Calculated properties

The (010) surface of CaH2F4 in Fddd (10.1 Å film) was studied in DFT-PBEsol, where its surface energy γ equals 0.39 J/m2. The (11-20) face of TaVN in P3m1, no. 156 (7.5 Å thin film) was studied in DFT-r2SCAN, where its surface energy γ equals 2.98 J/m2. Within DFT-PBEsol, the (110) surface of Li2CaBr4 in C2/m (8.1 Å film) is found to have a surface energy γ of 0.23 J/m2. Within PET-OMat-S (machine-learned potential), the (0 1 0) face of CoIn₂ in Fddd, no. 70 (7.0 Å thin film) is found to have a surface energy γ of 0.79 J/m2. The (0 0 1) face of CrSbS₃ in Pnma, no. 62 (12.5 Å thin film) was studied in r²SCAN+rVV10, where its surface energy γ equals 0.31 J/m2. The (1 0 1) face of AgCu₅Zn₄ in P4/mmm, no. 123 (11.4 Å thin film) was studied in DFT (LDA) (remark: doubtful: it includes the strain energy of another functional's geometry), where its surface energy γ equals 1.73 J/m2. Within WC, the (0 1 0) face of PbSnS₂ in C2/m, no. 12 (16.4 Å thin film) (remark: doubtful: it includes the strain energy of another functional's geometry) is found to have a surface energy γ of 0.56 J/m2. Within DFT (LDA), the (0 0 1) face of Sr₂ZnO₃ in C2/c, no. 15 (5.9 Å thin film) (remark: doubtful: it includes the strain energy of another functional's geometry) is found to have a surface energy γ of 1.18 J/m2. The (0 1 0) face of Ag₃O₄ in P2₁/c, no. 14 (4.6 Å thin film) was studied in MACE-MPA-0 (machine-learned potential), where its surface energy γ equals 0.74 J/m2. Within vdW-DF3-opt2, the (0 0 1) face of SrPdIn in Pnma, no. 62 (12.7 Å thin film) (remark: doubtful: it includes the strain energy of another functional's geometry) is found to have a surface energy γ of 0.96 J/m2. The (0 1 0) face of Au₃GeSb in P-1, no. 2 (12.4 Å thin film) was studied in PBEsol+D3(BJ) (remark: doubtful: it includes the strain energy of another functional's geometry), where its surface energy γ equals 1.15 J/m2. Within DFT-r2SCAN, the (11-20) face of Zr₃N₄ in R-3m, no. 166 (5.1 Å thin film) is found to have a surface energy γ of 2.37 J/m2. The (100) surface of Au6Ag2Zn3 in C2/m (13.9 Å film) was studied in HISS (remark: doubtful: it includes the strain energy of another functional's geometry), where its surface energy γ equals 1.09 J/m2. Within mBEEF, the (0 1 0) face of TiMoAl₂ in Imm2, no. 44 (6.3 Å thin film) (remark: doubtful: it includes the strain energy of another functional's geometry) is found to have a surface energy γ of 1.95 J/m2. Within SevenNet-0 (machine-learned potential), the (110) surface of Ni2AgCu5 in Pmm2 (4.2 Å film) is found to have a surface energy γ of 1.31 J/m2. Within DFT-PBEsol, the (0 1 0) face of Sc₄BBrCl₄ in C2/m, no. 12 (5.3 Å thin film) is found to have a surface energy γ of 1.03 J/m2. The (0 0 1) face of aragonite CaCO₃ (4.0 Å thin film) was studied in DFT-r2SCAN, where its surface energy γ equals 0.69 J/m2. In experiments on CaCO3 (R-3c), the surface energy is 0.23 J/m² (experimental). The (111) surface of Mn2Rh6B in Fm-3m (8.9 Å film) was studied in DFT-HSE06 (remark: doubtful: it includes the strain energy of another functional's geometry), where its surface energy γ equals 1.89 J/m2. Within DFT-r2SCAN, the (1 0 0) face of LaPtGe₃ in I4mm, no. 107 (4.5 Å thin film) is found to have a surface energy γ of 0.84 J/m2. The (100) surface of NiHfAs2 in P4/nmm (3.8 Å film) was studied in DFT-HSE06 (remark: doubtful: it includes the strain energy of another functional's geometry), where its surface energy γ equals 1.05 J/m2. The (100) surface of η-AuSn4 in Ccce (9.8 Å film) was studied in PET-MAD-S 1.6 (machine-learned potential), where its surface energy γ equals 0.50 J/m2. Within PBEsol+U, the (010) surface of SrCuCo2F8 in Cmmm (10.8 Å film) (remark: doubtful: it includes the strain energy of another functional's geometry) is found to have a surface energy γ of 0.39 J/m2. The (010) surface of SrScCuTe3 in P21/m (8.4 Å film) was studied in DFT-PBEsol, where its surface energy γ equals 0.56 J/m2. Within WC, the (100) surface of Ni5Cu6 in C2/m (12.2 Å film) (remark: doubtful: it includes the strain energy of another functional's geometry) is found to have a surface energy γ of 2.61 J/m2. Within SevenNet-0 (machine-learned potential), the (1 1 0) face of ScRhCuAl in F-43m, no. 216 (6.5 Å thin film) is found to have a surface energy γ of 1.25 J/m2. The (0 1 0) face of BaN₆ in P2₁/m, no. 11 (6.5 Å thin film) was studied in MS1 (remark: doubtful: it includes the strain energy of another functional's geometry), where its surface energy γ equals 0.30 J/m2. Within DFT-PBEsol, the (11-20) face of Ta₃Ru₄Al in R-3m, no. 166 (10.9 Å thin film) is found to have a surface energy γ of 2.44 J/m2. The (11-20) face of SrLa₂P in R3m, no. 160 (8.1 Å thin film) was studied in r²SCAN+rVV10+SOC (remark: doubtful: it includes the strain energy of another functional's geometry), where its surface energy γ equals 0.82 J/m2. Within DFT (LDA), the (1 0 1) face of MgSc₅Ir₄ in P4/mmm, no. 123 (12.3 Å thin film) (remark: doubtful: it includes the strain energy of another functional's geometry) is found to have a surface energy γ of 2.42 J/m2. Within DFT-PBEsol, the (1 0 0) face of K₂CdGeSe₄ in I-42m, no. 121 (4.0 Å thin film) is found to have a surface energy γ of 0.24 J/m2. The (0 0 1) face of Rh₄InSe₈ in F-43m, no. 216 (15.8 Å thin film) was studied in DFT-PBEsol, where its surface energy γ equals 0.39 J/m2. The (10-10) face of Pd₄Cu₃Ga₂ in P-3m1, no. 164 (7.2 Å thin film) was studied in DFT-r2SCAN, where its surface energy γ equals 1.62 J/m2.